Computed values

formula & symmetry & theory & ΔH_mix relative to InS (Pnnm) and InSe (Pnnm) [meV/atom] \\
\hline
ordered InSe0.75S0.25 & P2_1, No. 4 & PBEsol+D3 & 5.264 \\